- cubic CuAgZn2 (Fm-3m), on the lattice of PdAgZn2: DFT-HSE06 density of electronic states g(E) within roughly 0.2 eV on either side of the Fermi level 0.218 states/eV per atom, mean carrier speed at the Fermi energy 15.91 10⁵ m/s
- tetragonal Zr2AgCu (P4/mmm): DFT-HSE06 density of electronic states g(E) within roughly 0.2 eV on either side of the Fermi level 0.848 states/eV per atom, mean carrier speed at the Fermi energy 4.872 10⁵ m/s, second-order elastic constant C11 76.26 GPa, second-order elastic constant C12 130.0 GPa, second-order elastic constant C13 96.57 GPa, second-order elastic constant C33 139.7 GPa
- orthorhombic Ge8SiC (Imm2): DFT-r2SCAN density of electronic states g(E) within roughly 0.2 eV on either side of the Fermi level 0.049 states/eV per atom
- 1T-PdSe2, at 15 GPa: DFT-r2SCAN density of electronic states g(E) within roughly 0.2 eV on either side of the Fermi level 0.401 states/eV per atom, mean carrier speed at the Fermi energy 6.448 10⁵ m/s
- cubic W3Rh (Pm-3m), on the lattice of W3Ag: DFT-r2SCAN density of electronic states g(E) within roughly 0.2 eV on either side of the Fermi level 0.979 states/eV per atom, mean carrier speed at the Fermi energy 5.673 10⁵ m/s, orientationally averaged unscreened plasma frequency 7.641 eV, direction-averaged resistivity scaling figure of merit (ρ0λ) 5.217 10⁻¹⁶ Ω m²
- orthorhombic ZrTiVN3 (Imm2): DFT-PBEsol density of electronic states g(E) within roughly 0.2 eV on either side of the Fermi level 0.552 states/eV per atom, isotropic shear modulus μ (Hill approximation) 149.3 GPa, polycrystalline Young's modulus (Hill) 381.1 GPa, orientationally averaged unscreened plasma frequency 5.431 eV, direction-averaged resistivity scaling figure of merit (ρ0λ) 7.884 10⁻¹⁶ Ω m², VRH Poisson's ratio 0.276
- tetragonal LaNiSiN (P4/nmm): TPSS density of electronic states g(E) within roughly 0.2 eV on either side of the Fermi level 0.486 states/eV per atom
- cubic MgSc3O (Pm-3m), +4.5% shear strain between [110] and [001]: DFT-r2SCAN density of electronic states g(E) within roughly 0.2 eV on either side of the Fermi level 0.530 states/eV per atom, energy difference ΔE with respect to the unstrained lattice 9.167 meV per atom, tangential stress 3.590 GPa
- orthorhombic NbMo (Cmmm): AM05 density of electronic states g(E) within roughly 0.2 eV on either side of the Fermi level 0.633 states/eV per atom, mean carrier speed at the Fermi energy 7.444 10⁵ m/s, orientationally averaged unscreened plasma frequency 8.070 eV, direction-averaged resistivity scaling figure of merit (ρ0λ) 6.500 10⁻¹⁶ Ω m²
- cubic Ti6GaSb (Pm-3): mBEEF density of electronic states g(E) within roughly 0.2 eV on either side of the Fermi level 1.445 states/eV per atom
- trigonal Ga4NP2Sb (P3m1), +2% uniaxial strain along [1-100], other dimensions held: vdW-DF2 density of electronic states g(E) within roughly 0.2 eV on either side of the Fermi level 0.112 states/eV per atom
- delafossite PdCoO2, -0.8% biaxial strain in the (10-10) plane: DFT-r2SCAN density of electronic states g(E) within roughly 0.2 eV on either side of the Fermi level 0.117 states/eV per atom, energy difference ΔE with respect to the unstrained lattice 2.007 meV per atom, mean biaxial stress (tension positive) -4.052 GPa